PBEsol predicts that tin silicide (SnSi3) in #160 ((0001)-plane biaxial strain: +0.8%) has a strain energy per atom of 1.426 meV atom⁻¹ and an avg. in-plane stress (+ = tension) of 1.303 GPa.
r2SCAN predicts that Fr2Tl2I3Br in Pm has an average distance from Br to its 6 nearest neighbors of 3.608 Å and an average distance from I to its 6 nearest neighbors of 3.729 Å.